{"compound": "clean, distorted cubic TaN(100) surface", "system": "Mo atom (bonded to O and 4 Cl, and to N and Ta of the surface) of intact adsorbed MoOCl4, surface concentration Γ = 0.65 nm⁻²", "method": "r²SCAN ΔSCF on r²SCAN+rVV10 geometries", "remark": "its lab check passed, but had no case like this; the thin slab distorts; the surface is metastable, as it has a lower form; partly dissociated, with a bond stretched by over 18%; the slab is probably too thin, so it may be 0.4 eV off; its calibration, in a metal, may not carry over; at best metastable, as a reacted form is lower; less sure for a transition metal in a compound", "Mo 3d5/2 core-level binding energy relative to E_F (calibrated against one experimental peak) [eV]": 228.40}
{"compound": "O vacancy decorated with 2 H atoms in the interfacial region of HfO₂ on Si(001)", "system": "depth 1.1 Å into a-HfO₂ above interface 1, the upper Si(001) face", "method": "HISS", "remark": "one site in one model; shallow levels aren't counted", "energetically favored charge state with E_F at the VBM of silicon [e]": 2, "equilibrium charge state at E_F = E_C in Si [e]": 0.00}
{"compound": "θ-Al₂O₃", "space_group": "C2/m, #12", "system": "Mg_Al-F_O pair, charge +1, spin 1/2, on the O site with 3 Al at a mean 1.83 Å and the Al site with 6 O at a mean 1.93 Å, about C1 symmetry, nucleus: O with 3 Al at 1.77 to 1.87 Å, 2.63 Å from the atom with the most spin", "method": "hybrid DFT (HSE06)", "remark": "HSE06, which gave the structure, may spread the hole too far", "p-orbital spin population in the atom's PAW sphere [electrons]": 0.052}
{"compound": "amorphous In2O3", "system": "In atom (bonded to 5 O at 2.08 to 2.16 Å), defect-free, quenched sample 7", "method": "DFT (r2SCAN)", "remark": "such values missed their lab check, which had only other elements; a learned potential made the glass", "¹¹⁵In NQCC (C_Q) [MHz]": 170, "electric field gradient asymmetry parameter": 0.83}
{"compound": "MgZnO₂ (Pmc21) with 6.25% of the Zn sites occupied by Hf (1.3×10²¹ cm⁻³)", "system": "ordered alloy, periodic array of neutral dopants, at the undoped r2SCAN lattice, site symmetry m", "method": "DFT (r2SCAN)", "remark": "not checked against measurements", "mean bond distance between the hafnium atom and its first neighbours [Å]": 2.013, "minimum nearest-neighbor bond length d_min of Hf [Å]": 1.945, "maximum nearest-neighbor (NN) distance d_max of Hf [Å]": 2.068, "Hf offset from the regular lattice position [Å]": 0.20, "mean undoped-host bond length at the substitution site [Å]": 1.982}
{"compound": "AlN (aluminum nitride)", "system": "Zr_Al-Ti_Al pair, charge -1, spin 1/2, about Cs symmetry, nucleus: Ti with 4 N at 2.01 to 2.09 Å, part of the defect, 2.66 Å from the atom with the most spin", "method": "DD-PBE0 on HSE06 geometries", "remark": "the ground state is unsure", "net spin within the atom's Voronoi cell [electrons]": 0.111}
{"compound": "bare (111)-oriented platinum surface", "system": "ordered monolayer of the thiol C11H25NS (R-SH → RS* + ½ H2, R = 11-aminoundecyl), coverage 5 molecules nm⁻², 1 per surface cell", "method": "BEEF-vdW on rev-vdW-DF2 geometries", "remark": "this kind of calculation missed its lab check; such changes were mostly too negative", "overlayer-induced change in work function ΔW [eV]": -2.63}
{"compound": "monoclinic HfO2", "space_group": "P21/c", "system": "Ba on Hf's site next to a vacancy of O, on the O site with 3 Hf neighbours at a mean 2.08 Å, net spin 1 μB at charge +1 and 0 μB at charge 0", "method": "DD-r²SCAN", "remark": "one charge is never the lowest (negative U); from an extrapolated curve; such values missed their lab check", "Franck–Condon shift d_FC in charge state +1, from the geometry of charge state 0 [eV]": 1.21, "Huang–Rhys factor in charge state +1, starting from the geometry of charge state 0": 34}
{"compound": "IrO₂ (iridium oxide)", "space_group": "P4₂/mnm, #136", "system": "Bᵢ, preferred site, B with 4 O nearest neighbors, B₂H₆ as B source and H₂ as by-product", "method": "PBEsol on rescaled r²SCAN geometries", "remark": "not checked against measurements", "dissolution energy neglecting zero-point vibrations [eV]": 0.08, "energy of dissolution (r2SCAN ZPVE included) [eV]": -0.21}
{"compound": "CH₃CHI on Br/Mo(110) at an Br precoverage of 5.3 atoms/nm²", "system": "A = 1.12 nm²", "method": "rev-vdW-DF2", "remark": "an adsorbed state may be short-lived", "net adsorbate charge (Bader partitioning of the electron density) [e]": 0.03, "ΔΦ (after minus before adsorption) [eV]": -0.26, "highest adsorbate normal-mode frequency (harmonic approximation) [cm^-1]": 3066}
{"compound": "O vacancy near the interface of SiO₂ on polar 4H-SiC surfaces", "system": "5.2 Å into the amorphous SiO2 from interface 1, the Si face, (0001), of 4H-SiC against SiO2, total charge 0, reaction: Si-Si + a free H atom → Si• + H-Si, or a bridge of H", "method": "HISS", "remark": "one path at one site in one model; not checked against measurements", "ΔE_rxn [eV]": -2.15}
{"compound": "protolytic elimination of HF from PtF₆ + HCOOH to form Pt(HCOO)F₅ in the gas phase", "method": "ωB97X-D3(BJ)", "length of the newly formed Pt–O bond in the first product [Å]": 2.04, "Pt-O Mayer BO (bond formed, product 1)": 0.51, "q_Hirshfeld(Pt) in product 1 [e]": 0.90, "r(H–F) for the bond formed in the second product [Å]": 0.93, "Mayer bond order (MBO) of the newly formed H–F bond in the second product": 0.97}